(110)-oriented Mo₃W₄Ta₄ surface (space group No. 12), 8.9 Å film by HSE06 → electronic DOS in a window of about ±0.2 eV centered on the Fermi energy 0.624 states/eV per atom
WNb₂TaC₃ (space group No. 160), neutral vacancy on the tantalum sublattice, 28-atom cell by HSE12s → electronic DOS in a window of about ±0.4 eV centered on the Fermi energy 0.335 states/eV per atom
CoRhSrAs₂ (space group No. 119) by PBEsol → unit-cell edge length a 3.922 Å, unit-cell parameter c 11.96 Å, density 7.209 g/cm^3, mean nearest-neighbour (NN) spacing 2.548 Å, shortest nearest-neighbor distance 2.379 Å
AlFe₂Ti (space group No. 123) by SOGGA11 → electronic DOS in a window of about ±0.4 eV centered on the Fermi energy 1.064 states/eV per atom, spin polarisation of the electronic states near the Fermi level -28.67 %, maximum atom-resolved spin moment 0.359 Bohr magnetons
ordered Sr₂Al₂.₅Ga₀.₅ (space group No. 38) by r2SCAN → formation enthalpy -0.3 eV atom⁻¹
LaNb2O6 (space group C2/m), (110) surface, 14.7 Å film by BEEF-vdW (remark: doubtful: it includes the strain energy of another functional's geometry) → surface energy σ 0.6 J/m^2
AlLu₃O₆ (space group No. 148) by r2SCAN → unit-cell edge length a 9.057 Å, unit-cell parameter c 10.42 Å
In5N2As2Sb (space group Cm), (010) surface, 6.0 Å film by PET-MAD-S 1.6 (machine-learned potential) → surface energy σ 0.6 J/m^2
ordered Cd₀.₇₅Hg₀.₂₅S (space group No. 115), antimony on the sulfur site (next to 4 Cd), 1 in 16 by r2SCAN+D3(BJ) → substitution energy 2.8 eV
RuRhAl2 (space group P4/mmm) by SG4 → V/N 13 A^3/atom
(001)-oriented Ag₅Pt₇ surface (space group No. 12), 20.6 Å film by PBEsol → electronic DOS in a window of about ±0.2 eV centered on the Fermi energy 0.661 states/eV per atom
PtCs₂F₆ (space group No. 225) by PET-OMat-S (machine-learned potential) → V/N 22 A^3/atom
RuPt5Pd4 (space group P4/mmm), (101) surface, 10.8 Å film by HSE06 → electron work function 5.0 eV
(110)-oriented HgAg₂GeS₂Te₂ surface (space group No. 42), 6.0 Å film by HSE12 (remark: doubtful: this k-mesh is coarse for a metal) → ionization energy 6.1 eV
(100)-oriented PbBrI surface (space group No. 62), 8.7 Å film by PBEsol → surface energy σ 0.1 J/m^2
MnGaB (space group Cmmm), (110) surface, 5.5 Å film by HSEsol (remark: doubtful: the cells may be in different spin or electronic states, so their differences needn't come from the stated change) → electronic DOS in a window of about ±0.2 eV centered on the Fermi energy 0.114 states/eV per atom, spin polarisation of the electronic states near the Fermi level -19.83 %
Ge₈SSe₃Te₄ (space group No. 6) by LDA → computed largest gap near EF 0.530 eV, computed HOMO-LUMO gap 0.530 eV
MnCsBr₃ (space group No. 194) by HSE06 (remark: not the ground state) → shear modulus (VRH average) 3.88 GPa, VRH-averaged elastic modulus E 10.52 GPa, c11 21.08 GPa, c12 7.38 GPa, c13 4.05 GPa, c33 37.59 GPa [lab value: C33 = 39.3 GPa (single crystal, 298 K, ultrasonic phase comparison)]
TiAu4 (space group C2/m), Sb substituting for Au, 1 in 24 by HSE06 → substitution energy 1.5 eV
CuK₂Sb (space group No. 63), tin on the antimony site, 1 in 8 by LDA (remark: doubtful: the moment doesn't fit the electron count, so bands are partly filled on this k-mesh) → computed largest gap near EF 0.542 eV, computed HOMO-LUMO gap 0.000 eV
Ni₃Ta₂ (space group No. 129) by r2SCAN+rVV10 → V/N 13 A^3/atom
Ge₃AsP₂ (space group No. 12), aluminum on the germanium site (next to 1 Ge and 3 P), 1 in 18 by SCAN+rVV10 (remark: doubtful: it includes the strain energy of another functional's geometry) → substitution energy -0.5 eV
antiperovskite CuCo₃N by PBEsol+DMFT → largest lasting magnetic moment of any d shell in the paramagnetic regime 0.869 Bohr magnetons, largest equal-time local magnetic moment of any d shell 1.603 Bohr magnetons
(010)-oriented Zn₂Ca₃Ge₄ surface (space group No. 12), 6.3 Å film by HSE06 → electron work function 3.8 eV